First-principles data

At the r2SCAN+rVV10 level, the reaction O-H* + RuO4 → O-RuO3(OH)* on amorphous SiO2 with 4.1 OH per nm² (1.45 nm² cell) (remark: one patch of a glass that a learned potential made; the slab has a lower form) shows a H-O distance at the transition state (a bond that the reaction forms) of 1.07 Å, a Ru-O distance at the transition state (a bond that the reaction forms) of 2.22 Å, a O-H distance at the transition state (a bond that the reaction breaks) of 1.39 Å, a lower bound on the transition state's imaginary frequency of 306 cm-1 and a zero-point correction to the transition-state energy (relative to the separated reactants) of -0.10 eV.

According to r2SCAN+rVV10, the reaction C3H9OSi* + H* → C3H10OSi at a full inhibitor layer of methoxytrimethylsilane (bound by SiMe3(OMe) + H* → SiC3H9* + CH4O; 2.5 per nm²) on amorphous HfO2 film surface with an areal OH density of 6.7/nm² (1.19 nm² supercell) (remark: one patch of a glass that a learned potential made) has a H-O distance at the transition state (a bond that the reaction forms) of 1.11 Å, a O-H distance at the transition state (a bond that the reaction breaks) of 1.35 Å, a O-Hf distance at the transition state (a bond that the reaction breaks) of 2.19 Å, a lower bound on the transition state's imaginary frequency of 368 cm-1 and a zero-point correction to the activation barrier of -0.09 eV.

At the r2SCAN+rVV10 level, the reaction phenol → OPh* + H* (by O-H scission) on amorphous Al2O3 film surface with an areal OH density of 7.2/nm² (1.11 nm² supercell) (remark: one patch of a glass that a learned potential made; the slab has a lower form) shows a H-O distance at the transition state (a bond that the reaction forms) of 1.19 Å, a O-Al distance at the transition state (a bond that the reaction forms) of 1.92 Å, a O-H distance at the transition state (a bond that the reaction breaks) of 1.27 Å and a lower bound on the transition state's imaginary frequency of 801 cm-1.